DFT results

We ran PET-OMat-S (machine-learned potential) on orthorhombic Co2S2Sc7 in Imm2 and found that its atomic volume is 18.6 Å^3/atom. When Sn at the Si position (SnSi) (9-fold site) in hexagonal RuScSi in P-62m (1 in 9) is calculated with PET-MAD-S 1.6 (machine-learned potential), the substitutional energy is 1.21 eV. We ran r2SCAN on Bi at the Ca position (BiCa) (site 3 of 3) in rhombohedral Ca3Gd4O9 in R3 (1 in 6) and found that its total spin moment per cell is 57 Bohr magnetons and its highest spin moment of any atom is 6.765 Bohr magnetons. When the tetragonal cadmium germanium nitride(110) surface in I-42d (5.2 Å film) is calculated with HSE06, the theoretical Eg is 2.13 eV. We ran LDA on B substituting for C (site 1 of 4) in Si2C in Cm (1 in 12) and found that its DOS within ~0.4 eV of EF is 0.108 states/eV per atom. We ran r2SCAN on the (100) surface of MgLaGa2Al in I-4m2 (8.6 Å film) and found that its surface energy σ is 1.14 J/m2. We ran MACE-MPA-0 (machine-learned potential) on trigonal Cl6CrRbV in P312 and found that its G_VRH is 8.06 GPa, its VRH Young's modulus is 20.61 GPa, its elastic stiffness c11 is 41.23 GPa, its elastic stiffness c12 is 14.50 GPa, its elastic stiffness c13 is 7.78 GPa and its elastic stiffness c33 is 15.51 GPa. We ran PBEsol on orthorhombic CoRhZr2 in Cmcm and found that its DOS within ~0.4 eV of EF is 0.677 states/eV per atom, its G_VRH is 51.67 GPa, its VRH Young's modulus is 140.6 GPa, its frequency of the highest optical mode at Γ in the computed cell is 236.7 cm^-1, its Hill-averaged Poisson ratio is 0.360 and its polycrystalline longitudinal elastic wave velocity vl is 5.271 km s⁻¹. We ran HSE06+D3 on a 2D form of orthorhombic STeW in Pmma (3 layers) and found that its energy of cleavage is 0.38 J/m2. We ran r2SCAN+D3(BJ)-ATM on the (11-20) surface of Mg2Cd2Se3Te in R3m (10.8 Å film) and found that its theoretical smallest direct gap is 1.957 eV. When H substituting for O in rutile VO2 in P42/mnm (1 in 16) is calculated with LDA, the DOS within ~0.4 eV of EF is 0.555 states/eV per atom, the degree of spin polarisation around EF is 59.34 %, the total spin moment per cell is 8.863 Bohr magnetons and the highest spin moment of any atom is 1.204 Bohr magnetons. When rhombohedral AgIr3Sc4 in R-3m is calculated with PBEsol, the theoretical Eg is 0.00 eV. We ran vdW-DF3-opt2 on the monoclinic Al2PdPt8(001) surface in C2/m (11.9 Å film) and found that its theoretical Eg is 0.00 eV. We ran r2SCAN on Li at the Cu position (LiCu) in tetragonal Ag3Cu2 in I4/mmm (1 in 10) and found that its cell length a is 2.832 Å, its length of lattice vector c is 18.71 Å, its mean dopant-site bond length (CN = 12) is 2.679 Å and its change in cell volume per atom is 0.276 %. When the cubic CrNb(110) surface in Pm-3m (6.5 Å film) is calculated with PBEsol, the work function φ is 4.65 eV. We ran WC on the cubic RhSr2(311) surface in Fm-3m (10.9 Å film) (remark: doubtful: it includes the strain energy of another functional's geometry) and found that its surface energy σ is 0.64 J/m2.